crystal & symmetry & functional & E_f [eV atom⁻¹] & measured \\
\hline
Zr2B & P6_3/mmc, No. 194 & DFT (r2SCAN) & -0.5 & - \\
BaSeS & Cc, No. 9 & DFT (r2SCAN) & -1.6 & - \\
CdVF6 & R-3 & DFT (r2SCAN) & -2.9 & - \\
Lu2O3 & R-3c, No. 167 & r2SCANh & -3.8 & Lu2O3 (body-centred cubic, Ia-3): formation enthalpy = -448.9 kcal/mol (298.15 K) \\
Ta3SI7 & Cm, No. 8 & r2SCAN+rVV10 & -0.7 & - \\
RhAl2 & Fm-3m, No. 225 & DFT (PBE) & -0.7 & - \\
Cu5Cd2O8 & Immm, No. 71 & DFT (r2SCAN) & -0.8 & - \\
Ag2PtCl6 & R-3, No. 148 & DFT (PBE) & -0.5 & Ag2PtCl6 (Fm-3m): formation enthalpy = -527 kJ/mol, or -0.607 eV/atom (single crystal, 298 K) \\
Sr3GeO4(O2) & P-42m, No. 111 & hybrid DFT (HSE06) & -2.2 & - \\
NbBO4 & I4_1/amd, No. 141 & r2SCAN+rVV10 & -2.9 & - \\
Y2PbB2 & P-6m2, No. 187 & DFT (r2SCAN) & -0.6 & - \\
BiCdS2Cl & Pnma, No. 62 & DFT (PBE) & -0.7 & - \\
Li2MnO2 & I2_12_12_1, No. 24 & DFT (r2SCAN) & -1.9 & - \\
CrRhAs & P-62m & DFT (PBE) & -0.3 & - \\
LiSiBO4 & I-4, No. 82 & hybrid DFT (HSE06) & -2.7 & - \\
TmBiO3 & R3c, No. 161 & DFT (r2SCAN) & -2.6 & - \\
La3CuO5Cl & P4/nmm & r2SCAN+rVV10 & -3.1 & - \\
Bi2Si2O7 & P-1 & DFT (PBE) & -2.1 & - \\
LiCr2O4 & P2_1/c, No. 14 & DFT (r2SCAN) & -2.3 & - \\
PH4F & R3m & r2SCAN+D4 & -0.5 & - \\
Ti2Ge3O10 & Cm & DFT (r2SCAN) & -2.4 & - \\
CsCuO2 & Cmcm, No. 63 & hybrid DFT (HSE06) & -0.9 & - \\
W6Co6As & R-3m, No. 166 & DFT (r2SCAN) & 0.0 & - \\
CsTaS3 & Cmc2_1, No. 36 & r2SCAN+rVV10 & -1.4 & - \\